Computed values

Within PET-OMAD-S (machine-learned potential), GeSi2N4 (Pm) (+2.4% (100) biaxial strain, out-of-plane dimension fixed) is found to have an elastic strain energy of 19.70 meV/atom and an average in-plane normal stress (+ tensile, − compressive) of 11.31 GPa. ErZrC4 (Pmmm) was studied in PBEsol, where its volume per atom equals 10.2 Å³ per atom. Within rev-vdW-DF2, a sheet of SnSSe (-1.2% biaxial strain in its plane) is found to have a lowest ω_opt(Γ) (< 0 if imaginary) of 128.5 cm^-1. Within PET-OMAD-S (machine-learned potential), Cu4Zn4AsP3 (P-43m) (-3% biaxial strain in the (001) plane) is found to have an elastic strain energy of 6.172 meV/atom and an average in-plane normal stress (+ tensile, − compressive) of -2.463 GPa.